Computed values

We ran r2SCAN meta-GGA on Lu$_4$Y$_2$Os$_9$Al$_3$ [#166] and found that its largest atomic moment is 0.50 μB, its magnetisation is 0.14 T, its size of the spin polarisation at Fermi level is 38 % and its lead of parallel spins over the best other order is 3 meV per magnetic atom.
We ran r²SCAN+D4 on WTe$_2$Cl$_4$ [#8] (spin polarisation off) and found that its density is 4.70 g/cm³ and its states at Fermi level is 0.614 per eV per atom.
When sodium sulphide (Na$_2$S) [#136] is calculated with HSE06 hybrid DFT, the calculated band gap is 2.83 eV.
We ran r²SCAN+rVV10 on La$_3$PI$_2$ [#156] and found that its density is 5.32 g/cm³, its energy above competing phases is 134 meV/atom, its cohesive energy is 4.62 eV/atom and its states at Fermi level is 0.42 per eV per atom.
We ran r2SCAN meta-GGA on Cu$_3$Mn$_4$ThO$_{12}$ [#204] and found that its formation energy is -2.00 eV per atom.
When Bi$_3$Se$_4$Br [#11] is calculated with HSE06 hybrid DFT, the calculated least direct gap is 1.55 eV.
We ran the Bethe-Salpeter equation (on r²SCAN's bands) on SrCd(CO$_3$)$_2$ [#148] (gap: HSE06) and found that its binding energy of the lowest singlet exciton by the Bethe-Salpeter equation is 1.850 eV, its height of the first bright exciton above the lowest singlet is 1245 meV, its separation of the lowest singlet from the first that isn't dark is 0.000 meV, its total oscillator strength of the first bright exciton is 1.98 per nm³, its best-polarised oscillator strength of the first bright exciton is 3.0 per nm³ and its height of the lowest singlet exciton above the lowest triplet is 262.1 meV.
When Ca$_2$FeTcO$_6$ [#14] is calculated with r2SCAN meta-GGA, the formation energy is -2.39 eV per atom.
When Co$_7$Zn [#225] is calculated with r2SCAN meta-GGA, the calculated band gap is 0.00 eV.
We ran r2SCAN meta-GGA on Li$_2$CuGeO$_4$ [#129] and found that its calculated band gap is 1.47 eV.
When PbPdF$_6$ [#148] is calculated with DFT (PBE), the density is 4.99 g/cm³, the energy above competing phases is -66 meV/atom and the cohesive energy is 3.45 eV/atom.
When KAs$_2$Te [#11] is calculated with r²SCAN+rVV10, the formation energy is -0.52 eV per atom.